Ir (Fm-3m), free-standing 5.01 nm thick (100) film, 26 atomic layers / PBEsol on rescaled r2SCAN geometries (remark: this method missed its lab check on elements' work functions) / work function 5.68 eV
titanium disilicide (TiSi2) (Cmcm, no. 63), freestanding 1.51-nm-diameter nanowire oriented along the [001] direction, 45 atoms/cell, cell formula Ti15Si30 / r2SCAN meta-GGA (remark: this method missed its lab check on elements' work functions; magnetic here, unlike the bulk, perhaps spuriously) / work function 4.38 eV
Cu (Fm-3m), free-standing 1.14 nm thick (110) film, 9 atomic layers, with 5.5 Cl atoms/nm² adsorbed in an ordered layer on the top face / PBEsol on rescaled r2SCAN geometries (remark: this method missed its lab check on elements' work functions) / work function (mean of the top and bottom faces) 5.15 eV
initially bare W(110), after adsorbing 10.6 S per nm², 0.85 nm² cell / RPBE//r2SCAN+rVV10 (remark: r2SCAN+rVV10 missed its lab check on level shifts) / work function 4.78 eV / change in work function from the unmodified surface 0.14 eV
Si–Co–Si-terminated CoSi2(111) dosed from the pristine state to 0.9 adsorbed Cl per nm², lateral cell area of 1.10 nm² / RPBE//r2SCAN+rVV10 / work function 4.95 eV / change in work function from the unmodified surface -0.10 eV
tungsten carbide (WC) (P-6m2, no. 187), isolated 0.71 nm thick (0001) slab, 5 atomic layers, W-terminated on both sides, ordered O adlayer of 6.8 atoms/nm² on the top surface / PBEsol on rescaled r2SCAN geometries (remark: this method missed its lab check on elements' work functions) / work function (mean of the top and bottom faces) 5.16 eV
F-covered Pd(111) at a coverage of 22.9 F atoms/nm², starting from the clean surface, lateral cell area of 0.79 nm² / RPBE//r2SCAN+rVV10 (remark: a rebuilt layer, which a real surface needn't reach; r2SCAN+rVV10 missed its lab check on level shifts; r2SCAN+rVV10's magnetism here may be an artefact) / work function 5.93 eV / change in work function from the unmodified surface 0.90 eV
η2-CuAl(001) (Al/Cu-terminated, axes b < c < a) with a CH3C adlayer, simulation cell of 1.23 nm² in the surface plane / rev-vdW-DF2 / work function (0.8 per nm²) 4.02 eV / mean Bader charge per adsorbate (0.8 per nm²) -1.60 e / work function (4.1 per nm²) 3.88 eV / mean Bader charge per adsorbate (4.1 per nm²) -1.61 e
an adlayer of AlF on Al-terminated NiAl(100), 1.0 nm² cell / rev-vdW-DF2 / work function (11.0 per nm²) 4.25 eV / work function (12.1 per nm²) 4.57 eV
tantalum carbide (TaC) (Fm-3m, no. 225), isolated 0.89 nm thick (100) slab, 4-layer slab / PBEsol on rescaled r2SCAN geometries (remark: this method missed its lab check on elements' work functions) / work function 3.62 eV
ScAl (Pm-3m, no. 221), freestanding 1.08-nm-diameter nanowire oriented along the [100] direction, 16 atoms/cell, cell formula Al8Sc8 / RPBE on rescaled r2SCAN geometries (remark: this method missed its lab check on elements' work functions) / work function 3.44 eV
N-covered Nb(110) at a coverage of 3.3 N atoms/nm², starting from the clean surface, lateral cell area of 0.92 nm² / r2SCAN+rVV10 (remark: this method missed its lab check on level shifts) / work function 4.39 eV / change in work function from the unmodified surface -0.30 eV
gold (Au) (Fm-3m, no. 225), isolated 1.19 nm thick (111) slab, 5 layers of atoms, upper face decorated with ordered chlorine adatoms at an areal density of 6.8 nm⁻² / r2SCAN meta-GGA (remark: this method missed its lab check on elements' work functions) / work function (mean of the top and bottom faces) 5.73 eV
Al2Sc (Fd-3m, no. 227), isolated 1.07 nm thick (100) slab, 11 atomic layers, symmetric Al termination / PBEsol on rescaled r2SCAN geometries (remark: this method missed its lab check on elements' work functions) / work function 4.28 eV
cobalt monosilicide (CoSi) (P213, no. 198), freestanding 1.35-nm-diameter nanowire oriented along the [110] direction, 84 atoms/cell, cell formula Co42Si42 / r2SCAN meta-GGA (remark: this method missed its lab check on elements' work functions; magnetic here, unlike the bulk, perhaps spuriously) / work function 4.57 eV
titanium (Ti) (P63/mmc, no. 194), isolated 5.1 nm thick (0001) slab, 22-layer slab / r2SCAN meta-GGA (remark: this method missed its lab check on elements' work functions; magnetic here, unlike the bulk, perhaps spuriously) / work function 3.99 eV